DFT results

GW (G₀W₀@r2SCAN) gives In2GaAlO6 (R-3, #148) a calculated E_gap of 3.79 eV.
HLE16 predicts that CsTl2NbTe4(100) surface (I-42m, #121) (12.3 Å thick) has a calculated E_gap of 0.93 eV.
HSEsol predicts that GaAl4N5(100) surface (I-4, #82) (13.9 Å thick) has a calculated E_gap of 1.96 eV.
PBEsol+DMFT gives Ta2Mn7FeCd2 (Pm, #6) a calculated E_gap of 0.00 eV.
HSE06 predicts that Ru2CoNi2Al5 (P4mm, #99) has a calculated E_gap of 0.00 eV.
HSE06 gives Y2S2Te (Immm, #71) a calculated E_gap of 2.62 eV.
HSE06 predicts that Ni2AuZn(100) surface (Pmmn, #59) (8.5 Å thick) has a calculated E_gap of 0.00 eV.
HSE06 gives TiBi4 (C2/c) a calculated E_gap of 0.00 eV.
HSE06+D3 gives Ga4Te2SeS (Pm, #6) a calculated E_gap of 1.20 eV.
HISS+SOC predicts that Pb4Se3Te(100) surface (Imm2, #44) (12.4 Å thick) has a calculated E_gap of 0.83 eV.
r2SCAN+SOC predicts that La2PtAl6Si4 (R-3m, #166) has a calculated E_gap of 0.00 eV.
GW (G₀W₀@r2SCAN) gives Ge2SeTe (Pmc2_1, #26) a calculated E_gap of 0.86 eV.
PBEsol gives MnNi3Ga(001) surface (C2/c, #15) (8.2 Å thick) a calculated E_gap of 0.00 eV.
HSEsol predicts that Ag7AuCuSn2 (Cm) has a calculated E_gap of 0.00 eV.
PBEsol gives Heusler YCu2In (Fm-3m, #225) a calculated E_gap of 0.00 eV.
r2SCAN gives Ta4CS5(100) surface (C2/m, #12) (21.9 Å thick) a calculated E_gap of 0.00 eV.